First-principles data

DFT-r2SCAN gives Fe2HfSr3O9 (P-3m1) a DOS within ~0.4 eV of E_F of 0.090 states/eV per atom, a spin polarization near the Fermi level of 68.66 % and a maximum spin magnetic moment on a single atom of 3.441 Bohr magnetons.

BEEF-vdW predicts that Pt6Cu5As (Immm) has a DOS within ~0.4 eV of E_F of 0.452 states/eV per atom.

rev-vdW-DF2 predicts that a Bi atom occupying a Ta lattice site (Bi(Ta)) (next to 3 Se and 3 Te) in WTaSe3Te (P3m1) (1/8 substitution) (remark: doubtful: the cells may differ in a second way, such as a distortion that only some of them made, so their differences needn't come from the stated change) has a DOS within ~0.4 eV of E_F of 0.353 states/eV per atom.

GAM gives a neutral Cu vacancy defect (Vac(Cu)) (site 1 of 5) in InZnCu14 (P4/mmm) (simulation box of 32 atoms) a DOS within ~0.4 eV of E_F of 0.292 states/eV per atom.

DFT-r2SCAN gives a neutral Cu-on-Sc antisite in ScCu4Al (F-43m) (24-atom cell) a DOS within ~0.4 eV of E_F of 0.365 states/eV per atom.

r²SCAN+rVV10+SOC gives Ga7PdY2 (P-4m2) a DOS within ~0.4 eV of E_F of 0.278 states/eV per atom.

DFT (LDA) predicts that Ni2YbP2 (Fmmm) has a DOS within ~0.4 eV of E_F of 0.502 states/eV per atom.

DFT-HSE06 gives a neutral Se vacancy defect (Vac(Se)) (site 2 of 4) in MoWTa2Se8 (P-6m2) (simulation box of 36 atoms) a DOS within ~0.4 eV of E_F of 0.313 states/eV per atom.

SCAN+rVV10 gives a neutral Si vacancy defect (Vac(Si)) in Al6CoSi2 (P31m) (simulation box of 27 atoms) a DOS within ~0.4 eV of E_F of 0.310 states/eV per atom.

MGGAC gives a Ge atom occupying a Cu lattice site (Ge(Cu)) (site 1 of 2) in γ′-AlCu3 (1/24 substitution) a DOS within ~0.4 eV of E_F of 0.276 states/eV per atom.

DFT-PBEsol predicts that Zn3Au2Nb (P4/mmm) has a DOS within ~0.4 eV of E_F of 0.402 states/eV per atom.

DFT-PBEsol predicts that a neutral Au vacancy defect (Vac(Au)) in AlAu2Ti5 (I4/mmm) (simulation box of 32 atoms) has a DOS within ~0.4 eV of E_F of 1.121 states/eV per atom.

DFT (LDA) predicts that VCr3Pt12 (Im-3m) has a DOS within ~0.4 eV of E_F of 0.994 states/eV per atom, a spin polarization near the Fermi level of 54.61 %, a Voigt–Reuss–Hill shear modulus of 129.0 GPa, a Hill Young's modulus E_H of 336.9 GPa, a Γ-point frequency of the computational cell's topmost phonon branch of 221.6 cm⁻¹ and a maximum spin magnetic moment on a single atom of 2.687 Bohr magnetons.

DFT-PBEsol gives Co8ZrSc3 (R3m) (remark: doubtful: the cells may be in different spin or electronic states, so their differences needn't come from the stated change) a DOS within ~0.4 eV of E_F of 1.285 states/eV per atom.

TM predicts that Ni6SiGe (Fm-3m) has a DOS within ~0.4 eV of E_F of 0.642 states/eV per atom and a ΔH_mix relative to Ni3Si (Pm-3m) and Ni3Ge (Pm-3m) of 5.651 meV atom⁻¹.

AM05 predicts that Ga substituting for Si in LaIrSiN (P4/nmm) (1 in 8) has a DOS within ~0.4 eV of E_F of 0.341 states/eV per atom.

DFT-r2SCAN gives a neutral Pd vacancy defect (Vac(Pd)) (5-fold site) in SnGa4Pd3Ba2 (C222) (simulation box of 30 atoms) a DOS within ~0.4 eV of E_F of 0.492 states/eV per atom.

r²SCAN-L gives 6R-tantalum diselenide a DOS within ~0.4 eV of E_F of 0.558 states/eV per atom.

DFT (LDA) predicts that a Br atom occupying a Se lattice site (Br(Se)) in Cu3AsSe4 (P-43m) (1/16 substitution) has a DOS within ~0.4 eV of E_F of 0.477 states/eV per atom.

r²SCAN+rVV10 gives In2Sb2Ga2Te9 (C2/m) a DOS within ~0.4 eV of E_F of 0.295 states/eV per atom.

DFT-PBEsol gives a neutral Ag interstitial in Ca5Ag (C2/m) (36-atom cell) a DOS within ~0.4 eV of E_F of 1.055 states/eV per atom.

r²SCAN+SOC gives Si substituting for Ga (9-fold site) in LaPt6Ga4 (P-6m2) (1 in 12) a DOS within ~0.4 eV of E_F of 0.395 states/eV per atom.

BEEF-vdW predicts that CrNi5 (P-62m) has a DOS within ~0.4 eV of E_F of 1.643 states/eV per atom, a spin polarization near the Fermi level of 19.39 % and a maximum spin magnetic moment on a single atom of 1.419 Bohr magnetons.

DFT-PBEsol predicts that a neutral Sc-on-Pt antisite in ScHfPt (Pnma) (24-atom cell) has a DOS within ~0.4 eV of E_F of 0.860 states/eV per atom.